Calculated properties

compound & system & functional & remark & log₁₀ of the desorption rate coefficient in s⁻¹ at 200 °C & log₁₀ of the desorption rate coefficient in s⁻¹ at 300 °C & log₁₀ of the desorption rate coefficient in s⁻¹ at 400 °C \\
\hline
SiF$_{3}$CH$_{3}$ adsorbed on silicon-terminated ZrSi$_{2}$(021) (lattice axes c < a < b) & - & detailed balance with unit sticking on optB88-vdW//rev-vdW-DF2 & the same calculation in rev-vdW-DF2 missed its lab check on binding energies & 12.0 & 12.5 & 12.8 \\
Al(CH$_{3}$CH(CH$_{2}$)CH$_{3}$)F$_{2}$ adsorbate on RuAl(110) with mixed Al/Ru termination & - & detailed balance with unit sticking on r2SCAN+rVV10//rev-vdW-DF2 & the same calculation in rev-vdW-DF2 missed its lab check on binding energies; the slab's lower magnetic state isn't used & -5.6 & -1.5 & 1.3 \\
SiH$_{2}$F$_{2}$(ads) on HfSi(210) (Si-term., b < c < a) & - & detailed balance with unit sticking on r2SCAN+rVV10//rev-vdW-DF2 & the same calculation in rev-vdW-DF2 missed its lab check on binding energies; some starts fell apart, so it may be short-lived & 1.4 & 4.1 & 6.0 \\
Al(CH$_{3}$)F$_{2}$ adsorbate on Pt(111) & - & detailed balance with unit sticking on r2SCAN+rVV10//rev-vdW-DF2 & the same calculation in rev-vdW-DF2 missed its lab check on binding energies; a bond is so stretched that an adsorbate may be little more than its pieces & -5.5 & -1.6 & 1.1 \\
tmeda adsorbed on Al-terminated NiAl(100) & tmeda: tetramethylethylenediamine & detailed balance with unit sticking on r2SCAN+rVV10//rev-vdW-DF2 & the same calculation in rev-vdW-DF2 missed its lab check on binding energies & 0.3 & 3.6 & 5.9 \\
Cu(hfac)2 adsorbed on Al/Cu-terminated θ-CuAl2(101) & hfac: hexafluoroacetylacetonate & detailed balance with unit sticking on rev-vdW-DF2 & this method missed its lab check on binding energies; a bond is so stretched that an adsorbate may be little more than its pieces; some starts fell apart, so it may be short-lived & -22.5 & -15.4 & -10.5 \\
CH$_{4}$ adsorbate on Ir(100) & - & detailed balance with unit sticking on r2SCAN+rVV10//rev-vdW-DF2 & the same calculation in rev-vdW-DF2 missed its lab check on binding energies & 10.6 & 10.8 & 10.9 \\
Si(CH$_{3}$)$_{3}$(OH) adsorbate on W(110) & - & detailed balance with unit sticking on r2SCAN+rVV10//rev-vdW-DF2 & the same calculation in rev-vdW-DF2 missed its lab check on binding energies & 4.4 & 6.5 & 8.0 \\
AlBrCl$_{2}$ on Al-terminated D0₂₃-ZrAl$_{3}$(110) & - & detailed balance with unit sticking on optB88-vdW//rev-vdW-DF2 & the same calculation in rev-vdW-DF2 missed its lab check on binding energies & -6.1 & -2.1 & 0.7 \\
CH$_{3}$N(CH$_{3}$)CH$_{2}$CHCH$_{2}$* on NiSi(010) (Ni/Si termination, cell with b < a < c) & - & detailed balance with unit sticking on optB88-vdW//rev-vdW-DF2 & the same calculation in rev-vdW-DF2 missed its lab check on binding energies & -9.3 & -4.2 & -0.6 \\
NO adsorbate on Rh(100) & - & detailed balance with unit sticking on RPBE//rev-vdW-DF2 & the same calculation in rev-vdW-DF2 missed its lab check on binding energies & -5.8 & -2.0 & 0.7 \\
Al(N(CH3)2)2(EtCp) adsorbed on Al-terminated Ni2Al3(10-11) & - & detailed balance with unit sticking on optB88-vdW//rev-vdW-DF2 & the same calculation in rev-vdW-DF2 missed its lab check on binding energies; an adsorbate's ring lies on the surface, and has nearly left its metal & -14.5 & -8.1 & -3.6 \\